Calculated properties

compound  symmetry  functional  calculated band gap [eV]
H1 Na1 O1  Cmc2₁  SOGGA11-X  7.40
Be1 Ge2 P4 Pb1  I4̄  HISS  0.00
ordered In₀.₅Ga₀.₅Se₀.₇₅S₀.₂₅  Pm  r2SCAN+SOC  0.85
β-Zn₂P₂O₇  C2/m  r2SCANh  5.55